Task: estimate the HSE06 result for Ag on the Mg site in Pd2ScMg2 in P-3m1 (1 in every 12 substituted).
Answer: average DOS within approximately ±0.4 eV of the Fermi level 0.430 states/eV per atom

Task: estimate the r2SCAN result for C on the O site in karelianite (V2O3) (1 in every 24 substituted).
Answer: average DOS within approximately ±0.4 eV of the Fermi level 0.456 states/eV per atom, electron spin polarization in an energy window around EF 97.51 %, total spin moment per cell 30 μB and highest spin magnetic moment among all atomic sites 1.661 μB

Task: estimate the PBEsol result for In on the Ag site in B11 AgTi (1 in every 16 substituted).
Answer: average DOS within approximately ±0.4 eV of the Fermi level 0.610 states/eV per atom

Task: estimate the PBEsol result for neutral interstitial Y in ZnIrY in P31m (supercell of 27 atoms) (remark: doubtful: a label or description may not fit the structure that was computed).
Answer: average DOS within approximately ±0.4 eV of the Fermi level 0.532 states/eV per atom

Task: estimate the HSE06 result for Sn on the Ti site in TiS in P-6m2 (1 in every 18 substituted).
Answer: average DOS within approximately ±0.4 eV of the Fermi level 0.181 states/eV per atom

Task: estimate the HISS result for a neutral Zr vacancy in Al4Hf2ZrC6 in R-3m (52-atom cell).
Answer: average DOS within approximately ±0.4 eV of the Fermi level 0.185 states/eV per atom

Q: What does optB88-vdW give for Li on the Zr site in Zr2Si in I4/mcm (1 in every 16 substituted)?
A: The average DOS within approximately ±0.4 eV of the Fermi level is 0.708 states/eV per atom.

Q: What does HSE06 give for Al4Au3MgSr2 in P-4m2?
A: The average DOS within approximately ±0.4 eV of the Fermi level is 0.418 states/eV per atom.

Task: estimate the vdW-DF-cx result for In on the Zn site (14-fold site) in Zn3Ir4Si in I4/mmm (1 in every 12 substituted).
Answer: average DOS within approximately ±0.4 eV of the Fermi level 0.279 states/eV per atom

Q: What does WC give for Se on the P site in Pd5CrP in P4/mmm (1 in every 4 substituted)?
A: The average DOS within approximately ±0.4 eV of the Fermi level is 0.719 states/eV per atom, the electron spin polarization in an energy window around EF is 68.56 %, the total spin moment per cell is 14.33 μB and the highest spin magnetic moment among all atomic sites is 3.440 μB.

Task: estimate the HSEsol result for C15 TaV2 in Fd-3m.
Answer: average DOS within approximately ±0.4 eV of the Fermi level 0.965 states/eV per atom

Task: estimate the r2SCAN result for Hf on the Sb site in famatinite-type Cu3SbSe4 (1 in every 4 substituted).
Answer: average DOS within approximately ±0.4 eV of the Fermi level 0.398 states/eV per atom